Q: What does r²SCAN ΔSCF on r²SCAN+rVV10 geometries give for a Si atom (in C2H9N2Si; bonded to N and 2 C, and to O of the surface) of the adsorbed product of the step O-SiMe2(NMe2)* + N2H4 → O-SiMe2(NHNH2)* + HNMe2 (earlier: SiMe2(NMe2)2 binds at O-H and loses NMe2 as HNMe2) on (101) surface of α-cristobalite SiO₂ with a single-silanol density of 4.9 nm⁻² (0.61 nm⁻² coverage) (remark: not checked against measurements; the product may have lower forms)?
A: The ΔBE(Si 2p3/2) relative to Si bound to 2 N and 2 C in BDMADMS vapor is 1.01 eV, the initial-state part of the Si 2p3/2 shift (relative to Si bonded to 2 N and 2 C in gaseous SiMe2(NMe2)2) is 1.34 eV and the final-state (screening) part of the Si 2p3/2 shift (relative to Si bonded to 2 N and 2 C in gaseous SiMe2(NMe2)2) is -0.33 eV.

Q: What does HSE06 ΔSCF on r²SCAN+rVV10 geometries give for a Si atom (in Cl4HOSi2; bonded to O, Cl and Si, and to O of the surface) of the adsorbed product of the step O-Si(SiCl3)Cl2* + H2O → O-Si(SiCl3)Cl(OH)* + HCl (earlier: Si2Cl6 binds at O-H and loses Cl as HCl; SiCl3 = trichlorosilyl) on amorphous InGaZnO₄ with a surface OH density of 6.9 nm⁻² (0.86 nm⁻² coverage) (remark: not checked against measurements; one small patch, and a learned potential made the glass; the surface is metastable, as it has a lower form; the product may have lower forms)?
A: The Si 2p3/2 binding energy shift relative to Si bonded to 3 Cl and Si in gas-phase Si₂Cl₆ is -2.39 eV.

Q: What does RPBE ΔSCF on r²SCAN+rVV10 geometries give for a Si atom (bonded to O and 3 C) of intact adsorbed SiMe3(OH) on clean (0001) surface of ruthenium (0.99 nm⁻² coverage) (remark: not checked against measurements; the hole is probably overscreened in this small cell)?
A: The core-level Si 2p3/2 binding-energy shift (relative to Si bonded to O and 3 C in gaseous SiMe3(OH), after adding the adsorbate-free surface's work function) is -0.32 eV.

Q: What does HSE06 ΔSCF on r²SCAN+rVV10 geometries give for a Si atom (in H8NSi3; bonded to 3 H and N; Si-N 1.75 Å) of reacted trisilylamine (split into H8NSi3 (on Si) and H (on Si)) on bare (100)-oriented silicon surface with asymmetric dimers in a primitive (2×2) pattern (0.85 nm⁻² coverage) (remark: not checked against measurements; other products may be lower)?
A: The Si 2p3/2 core-level shift (CLS) referenced to Si coordinated by 3 H and N in gas-phase SiH₃(NSi₂H₆) is -0.49 eV.

Q: What does HSE06 ΔSCF on r²SCAN+rVV10 geometries give for a Si atom (bonded to 3 O and C, and to O of the surface) of intact adsorbed Si(nPr)(OMe)3 on monoclinic HfO₂(1̄11) hydroxylated to 2.3 bridged and 2.3 terminal OH groups/nm² (0.76 nm⁻² coverage) (remark: not checked against measurements)?
A: The core-level Si 2p3/2 binding-energy shift (relative to Si bonded to 3 O and C in gaseous Si(nPr)(OMe)3) is -0.03 eV.

Q: What does HSE06 ΔSCF on r²SCAN+rVV10 geometries give for a Si atom (bonded to 3 O of the surface) of reacted SiF2 (split into Si (on O) and 2 × F (on Al)) on bare α-Al2O3(0001) (coverage 0.73 per nm²) (remark: not checked against measurements; other products may be lower)?
A: The XPS chemical shift of Si 2p3/2 vs. Si bonded to 2 F in SiF₂(g) is -3.78 eV.

Task: estimate the PBEsol ΔSCF on r²SCAN+rVV10 geometries result for a Si atom (in ClSi; bonded to Cl, and to 4 Mo of the surface; one of 2 alike) of reacted Si2Cl6 (split into 2 × ClSi (on Mo) and 4 × Cl (on Mo)) on clean (110) surface of molybdenum (0.89 nm⁻² coverage) (remark: not checked against measurements; other products may be lower).
Answer: Si 2p3/2 core-level shift (CLS) referenced to Si with 3 Cl and one Si as neighbors in the free Si₂Cl₆ molecule, with the surface's pre-adsorption work function added -4.71 eV